Computed values

Bi2Co2ScTa in Pmn21, #31, (100) slab, 8.6 Å slab; LDA (remark: doubtful: it includes the strain energy of another functional's geometry); surface energy per unit area: 1.73 J m-2